DFT results

Compound  Symmetry  Case  Theory  Remark  Result
TiFeRuSi  P4/nmm  -  r²SCAN  -  bulk modulus B_0 256 GPa
Zn₃Ru₈Te₁₉  Pmn2₁, No. 31  -  r²SCAN  -  volume per atom 23.9 Å³/atom
Be₂(NH₃)B₂N₂F₄  R3, No. 146  -  HSE  or more  HSE06 hole effective mass along the heaviest direction 50 m0
Bi₇Pt₁₀O₂₄  P1, No. 1  -  GGA-PBEsol  -  heat of formation -0.84 eV atom⁻¹
Y2MgAg6  I4/mmm  (112) surface  r²SCAN  -  vacuum work function 3.41 eV
YRh₃O₆  C2/m, No. 12  -  r²SCAN  -  net magnetization 0.00 Bohr magnetons per atom
MnPdPt₂O₆  Cmmm, No. 65  -  r2SCAN+U  -  volume per atom 11.4 Å³/atom
InGaSe2  R3m  -  r2SCAN+rVV10 with independent particles and HSE06's gap, at long wavelengths  -  long-wavelength birefringence in the independent-particle approximation 0.093; index of refraction n(λ → ∞) at the independent-particle level 2.74